* I* on Ru(0001): r²SCAN+rVV10//rev-vdW-DF2 (remark: the same calculation in rev-vdW-DF2 missed its lab check on binding energies) harmonic ΔG_ads at 200 °C, 10 Pa -2.89 eV, harmonic ΔG_ads at 300 °C, 10 Pa -2.68 eV, harmonic ΔG_ads at 400 °C, 10 Pa -2.47 eV
* HN(CH3)2 adsorbed on Al/Ni-terminated NiAl(110): rev-vdW-DF2 (remark: this method missed its lab check on binding energies) harmonic ΔG_ads at 200 °C, 10 Pa 0.19 eV, harmonic ΔG_ads at 300 °C, 10 Pa 0.44 eV, harmonic ΔG_ads at 400 °C, 10 Pa 0.69 eV
* WOF adsorbed on the W (110) facet: rev-vdW-DF2 (remark: this method missed its lab check on binding energies) harmonic ΔG_ads at 200 °C, 10 Pa -4.92 eV, harmonic ΔG_ads at 300 °C, 10 Pa -4.63 eV, harmonic ΔG_ads at 400 °C, 10 Pa -4.34 eV
* Ti(N(CH3)2)2Cl2 adsorbed on Si-terminated C54-TiSi2(111): rev-vdW-DF2 (remark: this method missed its lab check on binding energies) harmonic ΔG_ads at 200 °C, 10 Pa 0.01 eV, harmonic ΔG_ads at 300 °C, 10 Pa 0.36 eV, harmonic ΔG_ads at 400 °C, 10 Pa 0.70 eV
* MoOI2 adspecies on the Si termination of tetragonal MoSi2(112): RPBE//rev-vdW-DF2 (remark: the same calculation in rev-vdW-DF2 missed its lab check on binding energies; some starts fell apart, so it may be short-lived) harmonic ΔG_ads at 200 °C, 10 Pa -1.40 eV, harmonic ΔG_ads at 300 °C, 10 Pa -1.08 eV, harmonic ΔG_ads at 400 °C, 10 Pa -0.77 eV
* Mo(CO)6 adsorbed on the Mo (321) facet: optB88-vdW//rev-vdW-DF2 (remark: the same calculation in rev-vdW-DF2 missed its lab check on binding energies; some starts fell apart, so it may be short-lived) harmonic ΔG_ads at 200 °C, 10 Pa -3.50 eV, harmonic ΔG_ads at 300 °C, 10 Pa -3.17 eV, harmonic ΔG_ads at 400 °C, 10 Pa -2.84 eV
* cyclo[C(CHCH3)CHCHCHCH](ads) on RuAl(100), Al-terminated: r²SCAN+rVV10//rev-vdW-DF2 (remark: the same calculation in rev-vdW-DF2 missed its lab check on binding energies) harmonic ΔG_ads at 200 °C, 10 Pa -1.22 eV, harmonic ΔG_ads at 300 °C, 10 Pa -0.93 eV, harmonic ΔG_ads at 400 °C, 10 Pa -0.64 eV
* IrCl(CO)3 adsorbed on the Ir (111) facet: rev-vdW-DF2 (remark: this method missed its lab check on binding energies) harmonic ΔG_ads at 200 °C, 10 Pa -1.90 eV, harmonic ΔG_ads at 300 °C, 10 Pa -1.61 eV, harmonic ΔG_ads at 400 °C, 10 Pa -1.32 eV
* TaF4 on Si-terminated TaSi2(10-12): rev-vdW-DF2 (remark: this method missed its lab check on binding energies) harmonic ΔG_ads at 200 °C, 10 Pa -0.98 eV, harmonic ΔG_ads at 300 °C, 10 Pa -0.71 eV, harmonic ΔG_ads at 400 °C, 10 Pa -0.44 eV
* SiCl3CH3 on Si-terminated NiSi2(111): r²SCAN+rVV10//rev-vdW-DF2 (remark: the same calculation in rev-vdW-DF2 missed its lab check on binding energies) harmonic ΔG_ads at 200 °C, 10 Pa 0.78 eV, harmonic ΔG_ads at 300 °C, 10 Pa 1.02 eV, harmonic ΔG_ads at 400 °C, 10 Pa 1.25 eV
* SiH3OC(CF3)(CHC(CF3)(O))/Rh(211): r²SCAN+rVV10//rev-vdW-DF2 (remark: the same calculation in rev-vdW-DF2 missed its lab check on binding energies; some starts fell apart, so it may be short-lived; the slab's lower magnetic state isn't used) harmonic ΔG_ads at 200 °C, 10 Pa -1.53 eV, harmonic ΔG_ads at 300 °C, 10 Pa -1.22 eV, harmonic ΔG_ads at 400 °C, 10 Pa -0.92 eV